Computed values

formula, case, theory, remark, result
O-vacancy defect in an a-In-Zn-O film composition of In:Zn = 2:1 (atomic), "averaged over samples, EF at the CBM, relative to ½O2", HISS, a learned potential made the glass; not checked against measurements, "E_form,min + E_mig (long-range), charge +2 3.43 eV"
reaction Ti(N(CH3)2)2* → Ti(N(CH3)2)* + N(CH3)2* on Si-terminated C49-TiSi2(021) (axes a < c < b), -, RPBE//rev-vdW-DF2, this method puts whole depositions too far uphill, reaction energy for separately adsorbed reactants and products -0.38 eV